- (01-12)-oriented Ta11AuN12 surface (R32): r²SCAN surface energy 1.97 J/m²
- Fe3Mg4CaP16O48 (P-1): r2SCAN+U (remark: the magnetic order is undecided) largest atomic moment 3.49 μB, magnetisation 0.05 T, lead of parallel spins over the best other order -1 meV per magnetic atom
- ZrGe2O6 (Pbcn): DD-RSH-CAM with spin-orbit coupling calculated band gap 5.99 eV
- MgCu2-type SrAl2 (Fd-3m), (111) surface: r²SCAN surface energy 0.79 J/m²
- MgSc2S4 (Fd-3m), neutral S vacancy: r2SCAN+rVV10 change of the net moment by a vacancy 0.00 μB
- Y2FeCrO6 (P21/c), (21-1) surface: r²SCAN surface energy 1.47 J/m²
- CrPd8 (I4/mmm), (301) surface: r²SCAN work function 5.06 eV
- (10-17)-oriented V2Ti2C3 surface (R-3m): r2SCAN+rVV10 surface energy 2.38 J/m²
- Hf3YN4 (P63/mmc), Ni interstitial: r²SCAN binding energy of one added Ni atom -5.35 eV, volume that one added Ni atom takes up 16.5 Å³, change of the cell's net moment with one Ni atom added 0.00 μB
- IrAl2 (Pnma), (100) surface: r²SCAN surface energy 1.88 J/m²
- Co2Sr3O4Cl2 (I4/mmm): r²SCAN formation energy -2.28 eV per atom
- Sc3CuAl3Ge2 (P-62m): r²SCAN magnetic moment 0.00 μB per atom
- As4S3 (Pnma): HSE06+D3 formation energy -0.08 eV per atom
- AlNb4C2 (P63/mmc): GGA-PBEsol bulk modulus 207 GPa
- InMg2AgS4 (Cm): DD-RSH-CAM with spin-orbit coupling calculated excess of the least direct gap over the band gap by DD-RSH-CAM 0.01 eV
- In16SbAs15 (I-43m): r2SCAN+rVV10 magnetic moment 0.00 μB per atom
- rutile-type WO2: r²SCAN shear modulus 162 GPa, Young's modulus 416 GPa
- Mg2Pt6B (P4/mmm): r²SCAN volume 14.8 Å³ per atom
- Gd2O2Te (I4/mmm), (105) surface: r²SCAN surface energy 0.84 J/m²
- Pb8Ge7VF48 (P-1): r²SCAN shear modulus 14 GPa, Young's modulus 33 GPa
- CuAu4Ga (Cmmm): r²SCAN calculated band gap 0.00 eV
- β-Er2Si2O7: HSE (remark: 4f levels left out) calculated least direct gap 6.59 eV, calculated band gap with spin-orbit coupling 6.59 eV
- PbTi2O6 (Pbcn): G0W0@r2SCAN calculated band gap by G0W0 3.29 eV
- (31-1)-oriented Al2Zr4S surface (C2/m): the study of adsorption in HSE06 (starting from r2SCAN's structures) adsorption energy of H by HSE06 -1.28 eV
- Cu2Al2TeS3 (C2): r²SCAN shear modulus 35 GPa, Young's modulus 90 GPa
- Hf5NiSn3 (P63/mcm), compare: mixture: RPBE against the same mixture relaxed again energy in RPBE above the mixture of its competing phases 29 meV per atom
- Ba2NiSn6 (P-3m1), (10-10) surface, no spin: r²SCAN surface energy 0.37 J/m²
- Ca2SeS (P-4m2): HSE calculated band gap 4.01 eV
- dolomite-type MgSnB2O6: HSE calculated band gap 5.84 eV
- Rb2Pt2Ge (I4/mmm): optB86b-vdW magnetic moment 0.00 μB per atom
- Cd2HgMgTe4 (I-42m): r2SCANh magnetic moment 0.00 μB per atom
- GaCd2CuSe4 (I-42m), Na interstitial: the study of a defect (r2SCAN+rVV10, against HSE06's band edges) defect's formation energy in mid-gap, under the growth that favours it 1.11 eV, interstitial's formation energy in mid-gap, from its element -0.68 eV